DFT results

A Si atom (bonded to 3 Cl and Si) of intact adsorbed Si2Cl6 on bare Si(100), with buckled dimers (p(2×2)) (coverage 0.85 per nm²) was studied in r2SCAN on r2SCAN+rVV10 geometries (remark: at best metastable, as a reacted form is lower; less sure, as electrons probably drifted into a level that the hole pulls down), where its atoms-in-molecules (AIM) charge on Si with the core vacancy present and its charge counted equals 1.27 e and its Bader electrons gained by the adsorbate upon core-hole creation (overestimates the charge transfer) equals 0.49.